Calculated properties

With HSE06 ΔSCF on r2SCAN+rVV10 geometries, we obtain for a surface Ti atom (bonded to 5 O, and to O of the adsorbate; 1.6 Å below the adsorbate-free surface's top heavy atom) beside intact adsorbed acetylacetone (enol) on hydroxylated (001) surface of anatase TiO₂ with 4.7 terminal OH groups per nm² (0.78 nm⁻² coverage) (remark: the real surface's full reconstruction is left out; less sure, as electrons probably drifted into a level that the hole pulls down; less sure for a transition metal in a compound) a XPS chemical shift of Ti 2p3/2 from the substrate component of 0.00 eV.
Calculations on the SeWS/SWSe bilayer of Janus WSSe in the AbA BcB configuration (P = 4 GPa along the layer normal, ABC notation starting at the bottom, uppercase for anion sites) with LDA (remark: not checked against measurements) yield a computed VBM–CBM gap of 0.68 eV.
Calculations on an O atom (bonded to 1 Ga and 3 Zn; 3.57 Å from the defect) at interstitial H (charge +1; as a hydroxyl; nearest metals Zn at 2.3 Å, Ga at 2.6 Å, Ga at 2.7 Å, In at 2.9 Å and Zn at 2.9 Å) in non-crystalline In–Ga–Zn oxide with [In]:[Ga]:[Zn] = 1:1:4 with HSE06 on r2SCAN geometries (remark: such values missed their lab check; a learned potential made the glass; the sign means little, as η is near 1) yield a NQCC C_Q for ¹⁷O of 3.53 MHz.
With DD-PBE0 on HSE06 geometries, we obtain for B on C's site next to B on C's site in 3C-SiC (F-43m) (3C polytype, charge +1, spin 1/2, about Cs symmetry, nucleus: Si with 3 C at 1.88 to 1.89 Å and 1 B at 1.94 Å, 1.94 Å from the atom with the most spin, mean of 2 alike) (remark: probably depends on the cell's size) a spin density integrated over the atom's Voronoi cell of 0.002 electrons.
With r2SCAN on HSE06 geometries, we obtain for Li on Zn's site next to Sn on Ga's site in InGaZnO4 (P2/m) (Ga and Zn ordered in rows, charge +1, spin 1/2, about C1 symmetry, nucleus: Li with 4 O at 1.91 to 2.14 Å, part of the defect, 2.14 Å from the atom with the most spin) a contact hyperfine coupling to the lithium-7 nucleus of -2.25 MHz, an axial component b of the ⁷Li hyperfine tensor (A∥ = A_iso + 2b) of 1.58 MHz, a ⁷Li quadrupolar coupling constant CQ of -0.14 MHz and a spin density integrated over the atom's Voronoi cell of -0.004 electrons.
Calculations on Cl diffusion along the Σ11 (113)[1-10] symmetric tilt grain boundary in fcc Ir with GGA-PBEsol (remark: the same calculation in r2SCAN missed its lab check) yield a vacancy-mediated migration barrier of substitutional Cl on Ir sites along [11̄0], as an Cl–vacancy pair of 2.36 eV and a vacancy-mediated migration barrier of substitutional Cl on Ir sites along [332̄], as an Cl–vacancy pair of 3.38 eV.
Calculations on one added atom of phosphorus in cobalt silicide CoSi₂ (Fm3̄m) (in a Co site, the original Co pushed off it) with GGA-PBEsol (remark: not checked against measurements; a host atom left its site as it relaxed; probably only metastable against splitting into two defects) yield a formation energy relative to the most stable P site in the extreme Co-rich limit, where a native defect has zero formation energy of 1.23 eV, a formation energy relative to the most stable P site in the extreme Si-rich limit, where a native defect has zero formation energy of 1.20 eV and a formation energy above that of the most favorable P site, for chemical potentials at the middle of their allowed range of 1.02 eV.
Calculations on Mo(CH₂CHCH₂)₄ on CH₂CHCH₂-precovered Mo(110) (2.9 CH₂CHCH₂/nm²) (lateral cell area: 1.75 nm²) with rev-vdW-DF2 (remark: this method missed its lab check on clean surfaces; the layer rearranges into a higher form than its reference, and a lower one may exist; the search may have missed a lower arrangement of the layer) yield an adsorption energy, with more negative values meaning stronger binding of -0.98 eV.
With r2SCAN + T-matrix and Boltzmann transport, we obtain for the F interstitial in zinc-blende AlP (q = -1, defect density 1×10²⁰ cm⁻³, without phonon-carrier scattering) (remark: this method missed its lab check on dopants that give free carriers; the defect's scattering is probably a little low; rough, as an atom is too loosely held to be harmonic) a lattice thermal conductivity κL at 300 K with the defect modeled as a massless force-constant perturbation of 48.0 W m⁻¹ K⁻¹.
With PBE0-D3(BJ)/SMD//B3LYP-D4, we obtain for the aqueous cleavage of the Sn-O bond of Sn(OH)3-OIn(OH)2(H2O) (a cluster model of an oxide of In, Ga, Zn or Sn, such as IGZO or ITO) by HF with H3O⁺ (extra explicit H2O: 3, etchant: 1 mol/L, preassociated, pathway: metal binds incoming ligand first) (remark: this method missed its lab check; includes the metal's uptake of water; the metal may hold too few waters; forms with a further bridge, which can be much lower, were left out) a G(first intermediate) − G(separated reactants) at 25 °C (intermediate with the bond intact and a new non-water group on the metal) of -157.1 kJ/mol, a relative Gibbs energy ΔG of INT2 (bond uncleaved, incoming non-water group bound to the metal, 25 °C, separated reactants as zero) of -110.6 kJ/mol, a Gibbs free energy of TS3 (Sn-O bond cleavage) relative to the separated reactants at 25 °C of -107.8 kJ/mol and a relative Gibbs energy of the post-reaction complex (25 °C, separated reactants as zero) of -134.3 kJ/mol.
Calculations on diffusion of the pair of substitutional Mo and a vacancy on Ni sites along the (110) twin boundary in MnP-type NiSi with RPBE (remark: not checked against measurements) yield a migration barrier along [001] of 2.16 eV, a migration barrier along [11̄0] of 2.16 eV, a migration barrier along the easiest direction, referenced to bulk of 0.25 eV and a migration barrier in the easiest direction minus the bulk's, plus the segregation energy of -0.60 eV.
With RPBE//r2SCAN+rVV10, we obtain for the etch step *HfF5 + *O + HF(g) + H2O(g) → *HfF5-F + *O-H + H2O(g) (HF splitting its H-F bond over HfF5 and O, with H2O as the proton's relay) on amorphous HfO2 with 6.7 F per nm² (at a site where one Hf atom starts bonded to F at 1.89, F at 2.06, F at 2.09, F at 2.15, F at 2.16, O at 1.96 Å, 1.19 nm² cell) (remark: not checked against measurements; an adsorbed atom ends beneath the surface; one patch of a glass that a learned potential made; one site of one small amorphous model; the surface is metastable, as it has a lower form) a most favorable ΔEr among the sites examined, with reactants and products both at infinite separation of -0.21 eV.
With r2SCAN on HSE06 geometries, we obtain for Ca on Al's site next to Mg on Al's site in wurtzite AlN (P63mc) (charge +1, spin 3/2, about Cs symmetry) (remark: a state with opposed spins is lower; the ground state is unsure) a total aluminum spin population of -0.01 electrons, a total calcium spin population of 0.13 electrons, a total magnesium spin population of 0.01 electrons and a total nitrogen spin population of 2.87 electrons.
Calculations on an MFM capacitor at V = 0 (film: Pca21 Hf₀.₅Zr₀.₅O₂ (001), both electrodes: Mo (110)) (8 cation planes thick, ordered alloy, bcc Mo strained to fit the film, abrupt single-domain model, polarization counted from cubic fluorite, with 1 O added for each outermost cation at its top interface, at the top electrode) with LDA on r2SCAN+rVV10 geometries (remark: the same calculation in r2SCAN+rVV10 missed its lab check; includes any change in the interface's bonding) yield a change in the interfacial barrier EC − EF on ferroelectric switching (P away from minus toward the electrode) of 0.25 eV.
Calculations on a Zn atom (bonded to 4 O; 3.38 Å from the defect) at an O vacancy holding two H (charge 0; as two H on metals; the missing O was bonded to 3 Ga and 1 Zn; nearest metals Ga at 1.7 Å, Ga at 2.0 Å, Ga at 2.4 Å, Zn at 2.7 Å and Ga at 3.5 Å) in non-crystalline In–Ga–Zn oxide with [In]:[Ga]:[Zn] = 1:4:1 with r²SCAN (remark: such values missed their lab check; a learned potential made the glass) yield a C_Q(⁶⁷Zn) of -24.1 MHz and a quadrupolar asymmetry parameter ηQ of 0.70.
With rev-vdW-DF2, we obtain for Ru(101̄1) with one top-layer Ru atom replaced by Mn (remark: this method missed its lab check on pure metals) a substitutional formation energy referenced to a free Mn atom and solid Ru of -4.19 eV and an energy of the impurity at this site relative to the same kind of site 4.4 Å deep (negative means more stable here) of -0.31 eV.
With r2SCAN+rVV10, we obtain for the etch reaction GaF3(s) + 3 iPrOH(g) → Ga(OiPr)3(g) + 3 HF(g) of periodic bulk crystal of GaF₃ (R-3c) an overall reaction energy, normalized per atom removed of 3.59 eV.
Calculations on monoclinic (P21/c) HfO2 with Ca on 6.25% of the cation sites and Nb on 12.5% of the cation sites (stress-free, one quasi-random Hf26Nb4Ca2O64 cell) with r2SCAN+rVV10 yield a mean Bader charge on Nb atoms of 2.87 e, a mean Bader charge on Hf atoms of 2.72 e, a mean Bader charge on Ca atoms of 1.58 e and a mean Bader charge on O atoms of -1.33 e.
Calculations on Ti migration by the vacancy mechanism in WC (P-6m2) (on W's site, paired with a vacancy of W) with PBEsol on r2SCAN geometries (remark: not checked against measurements; activation energies built on it missed their lab check) yield an in-plane migration barrier, (001) plane of 3.88 eV, an Em (3D), upper bound of 4.24 eV and a highest saddle-point energy for solute jumps, relative to the most stable solute–vacancy pair of 2.28 eV.
Calculations on an O atom (bonded to 3 In and 1 Zn; 3.08 Å from the defect) at an O vacancy (charge 0; the missing O was bonded to 3 In; nearest metals In at 2.1 Å, In at 2.2 Å, In at 2.8 Å, In at 3.6 Å and In at 3.6 Å) in non-crystalline In–Ga–Zn oxide with [In]:[Ga]:[Zn] = 10:1:1 with r²SCAN (remark: such values missed their lab check; a learned potential made the glass; it may ionize in a larger cell; includes a lasting rearrangement of the glass) yield a NQCC C_Q for ¹⁷O of -2.66 MHz and a quadrupolar asymmetry parameter ηQ of 0.25.
Calculations on Rh replacing Ga in gallium arsenide GaAs (spin-polarized, total moment 0 μB at charge state +2 and 1 μB at charge state +1) with r²SCAN (remark: one charge would lose its carrier to a band; this method missed its lab check) yield a charge-state transition level (+2/+1) referenced to the VBM of -0.06 eV and a charge-state transition level (+2/+1) under the CBM of 1.02 eV.
With ωB97X-D3(BJ), we obtain for the reactant complex of the gas-phase protolysis Ta(NH2)2F3 + NH3 → Ta(NH2)3F2 + HF (singlet) a tantalum–fluorine distance for the bond that the reaction cleaves of 1.93 Å, a MBO of the Ta–F bond that breaks in the reaction of 0.90, a hydrogen–nitrogen distance for the bond that the reaction cleaves of 1.02 Å, a MBO of the H–N bond that breaks in the reaction of 0.96, a d(Ta–N) for the bond formed by the reaction of 2.37 Å and a Mayer bond order of the new Ta–N bond made by the reaction of 0.38.
Calculations on vanadium replacing Ga in β-Ga₂O₃ (minimum-energy configuration at every charge state) with r²SCAN (remark: the supercell may bias an open shell's anisotropy; not checked against measurements) yield a min eig(Pij), elastic dipole tensor, q = +1, EF − E_VBM = 0 (positive for expansion) of -2.0 eV, an intermediate principal value of the elastic dipole tensor (positive = expansive) for charge state +1, Fermi level at the VBM of 0.0 eV and a maximum eigenvalue of the elastic dipole tensor Pij for q = +1 and EF = E_VBM (positive = expansive) of 0.3 eV.
Calculations on Mn solute at the Rh(111)∥bcc-Ta(110) CSL interface (substitution at the most open Rh site, coverage one solute per 0.75 nm², 6:5 surface-cell coincidence, twist 19.5°, Ta strained -0.4%/-2.4%) with r²SCAN (remark: not checked against measurements; an idealized interface, with no sites tried inside the Ta) yield a ΔE_seg (bulk Rh substitutional reference, negative = exothermic segregation) of 0.64 eV.
With PBE0-D3(BJ)//ωB97X-D3(BJ), we obtain for the exit-channel complex of the gas-phase BBr₃ + AlI₃ → BBr₂I + AlBrI₂ ligand exchange (spin singlet) (remark: not checked against measurements) a ΔH(298 K) relative to separated reactants of -32.4 kJ/mol.
Calculations on the second transition state of F⁻ attack on the GeO₂ model cluster Ge(OH)₃-OGe(OH)₃ in aqueous solution (Ge–O cleavage pathway) (1 further explicit water, etchant at 1 mol/L, associative path; at this point: Ge-O breaks) with ωB97M-V/SMD//B3LYP-D4 yield a WBI of the Ge–O bond to the leaving group of 0.10, a partial charge on the central Ge from IAO population analysis of 1.80 e and a net atomic charge of the leaving O from IAO population analysis of -1.01 e.
Calculations on the etch step (*O)3SiF + HF(g) → (*O)2SiF2 + *OH (HF breaking the Si-O back bond; biaxially strained by -2%) on α-cristobalite SiO₂(101) slab terminated by 4.9 single Si–OH groups per nm² of surface (1.57 nm² slab model) with HSE06-D3(BJ)//r2SCAN+rVV10 (remark: r2SCAN+rVV10 missed its lab check on barriers; a lower path may exist) yield an activation barrier relative to the adsorbed reactants of 1.73 eV, an ETS (relative to separated reactants) of 1.10 eV and a back-reaction barrier of 0.84 eV.
With r2SCAN+rVV10, we obtain for GaN(0001), with NH2 on three in four of the top Ga atoms and NH3 on the rest, after replacing 2.9 NH2 per nm² by Cl (1.05 nm² cell) (remark: from a provisional projection; the polar slab has an unscreened field) a back-bond strength as mean ICOHP before modification, Ga–N bonds that stay intact at surface Ga bonding to 1 added Cl of -5.64 eV and a mean ICOHP of remaining gallium–nitrogen back bonds after the modification at surface Ga attached to 1 added Cl of -5.84 eV.
With transition-state theory with Eckart tunneling on PBE0-D3(BJ)//ωB97X-D3(BJ) (ωB97X-V for some structures), we obtain for the gas-phase protolysis Ru(CH3)Cp(CO)2 + HCOOH → Ru(HCOO)(CH3)(CO)2 + CpH (remark: the same calculation in ωB97M-V missed its lab check on rates; part of the path wasn't followed, so the barrier may be higher) a base-10 logarithm of the limiting high-pressure rate constant k∞ in cm³ molecule⁻¹ s⁻¹ at 100 °C of -34.4, a base-10 logarithm of the limiting high-pressure rate constant k∞ in cm³ molecule⁻¹ s⁻¹ at 200 °C of -30.3, a base-10 logarithm of the limiting high-pressure rate constant k∞ in cm³ molecule⁻¹ s⁻¹ at 300 °C of -27.6 and a base-10 logarithm of the limiting high-pressure rate constant k∞ in cm³ molecule⁻¹ s⁻¹ at 400 °C of -25.6.
With r²SCAN, we obtain for an O atom (bonded to 1 In, 1 Ga and 2 Zn; 2.70 Å from the defect) at an O vacancy holding one H (charge +1; as H on metal; the missing O was bonded to 2 In and 2 Zn; nearest metals In at 1.8 Å, In at 2.1 Å, Zn at 2.4 Å, Zn at 2.7 Å and Zn at 2.9 Å) in non-crystalline In–Ga–Zn oxide with [In]:[Ga]:[Zn] = 5:1:6 (remark: such values missed their lab check; a learned potential made the glass; includes a lasting rearrangement of the glass) a NQCC C_Q for ¹⁷O of -2.55 MHz and a quadrupolar asymmetry parameter ηQ of 0.73.
With r2SCAN with HSE06 band edges, we obtain for Sb replacing Al in ordered In₀.₅Al₀.₅P (P4̄m2) (remark: such peaks were too low in GaN) a peak emission energy Eem for hole capture at charge 0 (if radiative) of 1.02 eV.
Calculations on the 2H polytype of WS₂ (P63/mmc) with chlorine replacing 6.25% of the sulfur (2.3×10²¹ dopant atoms per cm³) (3D bulk layered phase, charge-neutral ordered dopants, undoped r2SCAN+rVV10 cell, 3m dopant site, no spin-orbit) with r2SCAN on r2SCAN+rVV10 geometries (remark: the same calculation in HSE06 missed its lab check; another form is close in energy, and other methods may prefer it) yield a computed carrier-induced bandgap shift at matched electron density (undoped host, uniform neutralising background) of -0.011 eV.